r2SCAN run on Sr3MoO6 in P2_1/c, No. 14, biaxial ε∥ = -2%, (100) plane finished: lattice constant a = 5.874 Å, lattice constant b = 5.957 Å, lattice constant c = 9.970 Å, density = 5.185 g/cm³, mean distance to the nearest neighbour = 2.086 Å, shortest distance from O to its first shell of neighbours = 1.916 Å
SG4 run on CSe2 in Pbcn, at 6 GPa (remark: doubtful) finished: hole mass (harmonic mean over directions) = 0.357 m_e